Task: estimate the r²SCAN result for lithium at an interstitial site (Li_i) in tetragonal HfO2 (remark: this charge state isn't settled; may be far off, from a poor partition).
Answer: Bader charge of the Li atom (defect charge -1) 0.85 e

Q: What does r²SCAN give for lithium substituting for titanium (Li_Ti) in rutile TiO2 [P42/mnm, no. 136] (remark: this charge state isn't settled)?
A: The Bader charge of the Li atom (defect charge +1) is 0.90 e, the Bader charge of the Li atom (defect charge 0) is 0.90 e and the Bader charge of the Li atom (defect charge -3) is 0.90 e.